First-principles data

Q: What does DFT-r2SCAN give for a neutral tungsten-site vacancy (VW) in Ge3MoSiW (space group Cm) (36-atom supercell)?
A: The mean outward shift of the defect site's first shell of neighbours is -0.035 Å and the largest shift of a host atom is 0.079 Å.

Task: estimate the EAM (force field) result for Co8Mo (space group I4/mmm) (remark: doubtful: it relaxed to a cell whose proportions differ from the given one's by over 8%).
Answer: volume 11.7 Å³ per atom

Task: estimate the DFT-HSE06 result for the (110) ordered Ta2W2.5Mo0.5 surface (space group P4/mmm) (4.5 Å slab).
Answer: work function 4.72 eV

Task: estimate the DFT-PBEsol result for the (100) Ge2HoRu2 surface (space group I4/mmm) (8.4 Å slab) (remark: doubtful).
Answer: density of states within about 0.2 eV of the Fermi level 1.569 states/eV per atom